Calculated properties

At the r2SCAN+rVV10 with HSE06 band edges level, Ia-3 AgSbF6(110) on F-43m YPtSb(110) shows a barrier height for holes going from AgSbF₆ to YPtSb of -3.12 eV and a barrier height for electrons going from YPtSb to AgSbF₆ of -0.426 eV.
According to r2SCAN+rVV10 with HSE06 band edges, R-3m RbSmO2(10-14) on F-43m ZnS(110) (remark: 4f levels left out) has a barrier height for holes going from RbSmO₂ to ZnS of -0.554 eV and a barrier height for electrons going from ZnS to RbSmO₂ of 0.926 eV.
According to r2SCAN+rVV10 with HSE06 band edges, a K₂PtCl₆(110) [Fm3̄m]/CdTe(110) [F4̄3m] heterostructure has a barrier height for holes going from K₂PtCl₆ to CdTe of -2.78 eV and a barrier height for electrons going from CdTe to K₂PtCl₆ of -1.15 eV.
According to r2SCAN+rVV10 with HSE06 band edges, F-43m InP(110) on I-42d CuGaSe2(101) has a barrier height for holes going from InP to CuGaSe₂ of -0.200 eV and a barrier height for electrons going from CuGaSe₂ to InP of -0.182 eV.
According to r2SCAN+rVV10 with HSE06 band edges, a BaCO₃(101) [Pnma]/ZrO₂(110) [Fm3̄m] heterostructure, coincidence cell 2 has a barrier height for holes going from BaCO₃ to ZrO₂ of -1.03 eV and a barrier height for electrons going from ZrO₂ to BaCO₃ of 0.242 eV.
According to r2SCAN+rVV10 with HSE06 band edges, F-43m ZnTe(110) on Pm-3m LaAlO3(110) has a barrier height for holes going from ZnTe to LaAlO₃ of 2.54 eV and a barrier height for electrons going from LaAlO₃ to ZnTe of -0.292 eV.
At the r2SCAN+rVV10 with HSE06 band edges level, an As₂Te₃(001) [C2/m]/ZnGeN₂(010) [Pna2₁] heterostructure shows a barrier height for holes going from As₂Te₃ to ZnGeN₂ of 1.39 eV and a barrier height for electrons going from ZnGeN₂ to As₂Te₃ of -1.21 eV.
According to r2SCAN+rVV10 with HSE06 band edges, R-3 ZnSnF6(01-12) on P63mc ZnO(11-20) has a barrier height for holes going from ZnSnF₆ to ZnO of -2.38 eV and a barrier height for electrons going from ZnO to ZnSnF₆ of 1.42 eV.
At the r2SCAN+rVV10 with HSE06 band edges level, a CaO(100) [Fm3̄m]/SiO₂(101̄1) [P3₂21] heterostructure, coincidence cell 2 shows a barrier height for holes going from CaO to SiO₂ of 1.44 eV and a barrier height for electrons going from SiO₂ to CaO of -1.11 eV.
At the r2SCAN+rVV10 with HSE06 band edges level, Ia-3 Sc2O3(100) on I-42m Zr3GeO8(001) shows a barrier height for holes going from Sc₂O₃ to Zr₃GeO₈ of 0.578 eV and a barrier height for electrons going from Zr₃GeO₈ to Sc₂O₃ of 0.548 eV.
According to r2SCAN+rVV10 with HSE06 band edges, P21/c TaON(11-1) on Pm-3m RbCaF3(100) has a barrier height for holes going from TaON to RbCaF₃ of 3.43 eV and a barrier height for electrons going from RbCaF₃ to TaON of -2.21 eV.
According to r2SCAN+rVV10 with HSE06 band edges, a BaMg₂Sb₂(0001) [P3̄m1]/BaZrO₃(110) [Pm3̄m] heterostructure has a barrier height for holes going from BaMg₂Sb₂ to BaZrO₃ of 3.58 eV and a barrier height for electrons going from BaZrO₃ to BaMg₂Sb₂ of 0.0691 eV.
According to r2SCAN+rVV10 with HSE06 band edges, a BiVO₄(010) [Pbcn]/Sb₂Te₂Se(0001) [R3̄m] heterostructure has a barrier height for holes going from BiVO₄ to Sb₂Te₂Se of -3.10 eV and a barrier height for electrons going from Sb₂Te₂Se to BiVO₄ of 0.248 eV.
According to r2SCAN+rVV10 with HSE06 band edges, a GdGaO₃(100) [Pnma]/GeSe(001) [Pnma] heterostructure, coincidence cell 2 (remark: 4f levels left out) has a barrier height for holes going from GdGaO₃ to GeSe of -3.51 eV and a barrier height for electrons going from GeSe to GdGaO₃ of 0.978 eV.
At the r2SCAN+rVV10 with HSE06 band edges level, I-42d CaGeN2(110) on P2/c LuTaO4(010) shows a barrier height for holes going from CaGeN₂ to LuTaO₄ of 2.82 eV and a barrier height for electrons going from LuTaO₄ to CaGeN₂ of 1.12 eV.
At the r2SCAN+rVV10 with HSE06 band edges level, a HoN(100) [Fm3̄m]/BaSiF₆(112̄0) [R3̄m] heterostructure (remark: 4f levels left out) shows a barrier height for holes going from HoN to BaSiF₆ of 6.70 eV and a barrier height for electrons going from BaSiF₆ to HoN of -2.78 eV.